* amorphous InGaZnO₄ with a low mass density of 5.24 g cm⁻³, O atom (bonded to 2 In, 1 Ga and 1 Zn; 3.52 Å from the defect) at interstitial H (charge +1; as a hydroxyl; nearest metals Ga at 2.4 Å, Zn at 2.4 Å, In at 3.1 Å, Ga at 3.3 Å and Ga at 3.3 Å): LAK on r2SCAN geometries (remark: such values missed their lab check; a learned potential made the glass) quadrupole coupling C_Q of ¹⁷O 2.55 MHz